{"compound": "RuLaBa₂S₃O₃", "space_group": "Fmm2", "method": "PBEsol", "remark": "doubtful: the cell and its end members may not have kept one structure", "excess enthalpy over a mechanical mixture of Fm-3m Ba₂LaRuO₆ and Fm-3m Ba₂LaRuS₆ [meV atom⁻¹]": 57.42}
{"compound": "RuLaBa₂S₂O₄", "space_group": "I4/mmm", "method": "PBEsol", "remark": "not the ground state; doubtful: the cell and its end members may not have kept one structure", "excess enthalpy over a mechanical mixture of Fm-3m Ba₂LaRuO₆ and Fm-3m Ba₂LaRuS₆ [meV atom⁻¹]": 112.9}